formula; space group; case; theory; remark; result
adsorbate-free Al(111) surface; -; ordered monolayer of the phosphonic acid C6H7O3P (R-PO(OH)2 → RPO3H* + ½ H2, R = phenyl), 4.84 × 10¹⁴ molecules/cm², 2 per cell; rev-vdW-DF2; "not checked against measurements; a thicker slab binds a little more weakly"; "monolayer formation energy per molecule from the uncoated substrate and the vapor (negative values favorable) -2.78 eV; areal reaction energy ΔE/A (uncoated surface and gas as reference, ΔE < 0 favorable) -13.4 eV/nm²"
monoclinic HfO2; P21/c; Ba on Hf's site next to Ta on Hf's site, net spin 0 μB at charge +1 and 1 μB at charge 0; DD-r2SCAN; "one charge is never the lowest (negative U); from an extrapolated curve; such values missed their lab check"; "relaxation energy in charge state +1, from the equilibrium geometry of charge state 0 2.61 eV; Huang–Rhys factor S for relaxation in charge state +1 from the geometry of charge state 0 51"
V_O with 2 F added near the interface of Al2O3 on As-terminated In0.5Ga0.5As(001); -; located 1.0 Å into the amorphous Al2O3 film from interface 1, the upper As-terminated (001) In0.5Ga0.5As surface; HSE; one site in one model; net spin polarization N↑ − N↓ in charge state 0 0.00 Bohr magnetons
amorphous oxide with a metal composition of In:Ga:Zn = 1:3:6; -; O atom (bonded to 1 Ga and 2 Zn at 1.81 to 1.97 Å) (the higher in coupling of 2 such), undefected host, quenched structure no. 8; r²SCAN; "such values missed their lab check; a learned potential made the glass"; "¹⁷O quadrupolar coupling constant C_Q 4.60 MHz; EFG asymmetry parameter η 0.23"